VPt<sub>5</sub>Ge in P4/mmm by DFT-r2SCAN → imaginary part of the interband dielectric function at 0.5 eV 31, imaginary part of the interband dielectric function at 0.75 eV 31, imaginary part of the interband dielectric function at 1 eV 27, imaginary part of the interband dielectric function at 1.25 eV 29, imaginary part of the interband dielectric function at 1.5 eV 32, imaginary part of the interband dielectric function at 2 eV 37
Mg<sub>3</sub>Ga<sub>7</sub> in C2/m by DFT-r2SCAN → imaginary part of the interband dielectric function at 0.5 eV 188, imaginary part of the interband dielectric function at 0.75 eV 115, imaginary part of the interband dielectric function at 1 eV 90, imaginary part of the interband dielectric function at 1.25 eV 60, imaginary part of the interband dielectric function at 1.5 eV 40, imaginary part of the interband dielectric function at 2 eV 22